Computed values

formula, space group, system, method, remark, result, experiment
a-InGaZnO4, -, "O atom (bonded to 1 In, 1 Ga and 2 Zn at 1.86 to 2.24 Å), quenched, defect-free, sample ID 7", LAK on r2SCAN geometries, "such values missed their lab check; a learned potential made the glass; the sign means little, as η is near 1", quadrupole coupling C_Q of ¹⁷O -1.05 MHz, -
SiC, "P63mc, #186", "scandium occupying the silicon site at a single Shockley fault with (3,1) stacking on the (0001) plane, 4H, Zhdanov sequence towards the Si face, q = -1", r2SCAN (VASP), not checked against measurements; uncertain by about 0.005 eV from the potential step across the fault, "segregation energy (on the site nearest the fault plane, negative if bound, from the bulk's cubic site, from the side of the polar fault on which the guest's energy is lower) 0.223 eV; segregation energy (on the lowest site near the fault, negative if bound, from the bulk's cubic site, from the side of the polar fault on which the guest's energy is lower) -0.045 eV", -
Si(111) terminated with 1 ML Cl (one per top Si atom) and carrying an extra 1.7 Cl/nm², -, "reaction HCl(g) → Cl(surface) + 1/2 H2(g), 1.15 nm^2 surface supercell", r2SCAN+rVV10, "this method missed its lab check on metals; a rebuilt layer, which a real surface needn't reach", mean reaction energy (from zero up to this coverage) 0.52 eV, -
HBr-mediated Ge–O bond scission in the GeO2 model cluster Ge(OH)3-OGe(OH)3 in water, -, "microsolvated by 3 additional H2O, c(preassociated etchant) = 1 mol/L, associative path", ωB97M-V/SMD//B3LYP-D4, this method missed its lab check, electronic energy of the product complex relative to the separated reactants -56.0 kJ/mol, -
"dissociation step *cyclo[CH(SiCl2)CHCHCHCH] → *C5H5 + *SiCl2 on MoSi2(10-11) (hexagonal, Si-terminated)", -, -, optB88-vdW//rev-vdW-DF2, not checked against measurements, reaction energy (each species adsorbed separately) 0.40 eV, -
Cu(cod) adsorbed on Al-terminated θ-CuAl2(001), -, "cod: 1,5-cyclooctadiene", RPBE//rev-vdW-DF2, the same calculation in rev-vdW-DF2 missed its lab check, "formation energy (against Cu(s), CH4(g) and H2(g)) 9.48 eV", -
amorphous In-Ga-Zn oxide (In:Ga:Zn = 5:1:6), -, "Zn atom (bonded to 4 O; 3.73 Å from the defect) at an O vacancy holding two H (charge 0; as two H on metals; the missing O was bonded to 3 In; nearest metals In at 2.0 Å, In at 2.4 Å, In at 2.5 Å, In at 2.6 Å and In at 3.1 Å)", LAK on r2SCAN geometries, such values missed their lab check; a learned potential made the glass; includes a lasting rearrangement of the glass, quadrupole coupling C_Q of ⁶⁷Zn 16.3 MHz, -
the gas-phase protolysis SiF4 + HI → SiF3I + HF, -, -, ωB97X-D3(BJ), -, Si-I distance (new bond in the first product) 2.37 Å; Si-I Mayer bond order (new bond in the first product) 1.26; Hirshfeld charge on the Si in the first product 0.53 e; H-F distance (new bond in the second product) 0.93 Å; H-F Mayer bond order (new bond in the second product) 0.97, -
wurtzite InN, "P63mc, #186", "Mg substitutional on In (Mg_In), q = -1", HSE06 (partly with r2SCAN force constants) + T-matrix, not checked against measurements; the defect's scattering is probably a little low; a weak resonance can come from the cell's size, resonant phonon-scattering frequency 5.2 THz, -
VSi2 (10-10), "P6222, #180", outer planes as cut: V2/Si/Si2/V at depths of 0.0/0.7/1.3/2.0 Å, RPBE//rev-vdW-DF2, not checked against measurements, work function 3.58 eV, VSi2 (P6222): work function 3.2 eV (298 K)
"loss of one Cl atom from adsorbed MoCl4 to the Mo(110) surface, leaving MoCl3* and Cl*, at an oxygen precoverage of 6.2 atoms per nm²", -, cell cross-section 1.12 nm^2, RPBE//rev-vdW-DF2, "the layer rearranges into a higher form than its reference, and a lower one may exist", "energy of the transition state relative to the gas-phase reactant -1.92 eV; energy of the transition state less that on the clean surface, both relative to the gas 1.51 eV", -
"initially clean NiSi(010) (Pnma setting, b the shortest axis) after adsorption of 14.2 F/nm²", -, "removal of one surface atom as NiF2(g), 1.13 nm^2 surface supercell", r2SCAN+rVV10, "not checked against measurements; a rebuilt layer, which a real surface needn't reach; an upper bound; the starting surface has a lower form", "removal energy (at the easiest site found, with any ligands taken from the surface) 5.76 eV", -
C6H6* dissociation to cyclo[CCHCHCHCHCH]* and H* over Co(0001), -, -, harmonic transition-state theory on r2SCAN+rVV10//rev-vdW-DF2, the same calculation in rev-vdW-DF2 missed its lab check on barriers, "log10 of the forward rate constant in s⁻¹ (200 °C) 3.9; log10 of the forward rate constant in s⁻¹ (300 °C) 5.5; log10 of the forward rate constant in s⁻¹ (400 °C) 6.7; log10 of the backward rate constant in s⁻¹ (300 °C, per site at unit coverages) 8.7; log10 of the reaction probability per collision from the gas (300 °C) 0.0", -
"Al0.67Sc0.33N:Mg (layered hexagonal, planarity enforced, Mg = 12.5% of cations, compensating V_N = 4.17% of N sites)", -, "fully relaxed Al26Sc16Mg6N46 supercell, one special quasi-random structure", r2SCAN, not checked against measurements, lattice constant a 3.483 Å; lattice constant c 4.302 Å, -
interstitial H in amorphous In-Zn oxide (In:Zn = 1:2), -, 156-atom sample no. 5, HISS + transition-state theory with r2SCAN prefactors, "a learned potential made the glass; the activation energy is too high, to judge by measurements", "activation energy of the defect's diffusivity (charge +1, 100 to 400 °C) 1.41 eV; log10 of the diffusivity's Arrhenius prefactor in cm²/s (charge +1, 100 to 400 °C) -0.6", -
SnF4(001), -, "reaction Sn* + 4 F* + SiCl4(g) → Sn vacancy + SnF3Cl(g) + SiFCl3(g) at a top Sn atom (originally bonded to 6 F), 1.65 nm² cell", HSE06-D3(BJ)//r2SCAN+rVV10, r2SCAN+rVV10 missed its lab check on which materials etch, overall reaction energy per atom removed 3.11 eV, -